Calculated properties

crystal & system & method & displacement of Y from the lattice site [Å] \\
\hline
silicon-I & $\mathrm{Y_{Si}}$ center, net charge -1, off-centre Y in the optimised geometry & r2SCAN & 0.84 \\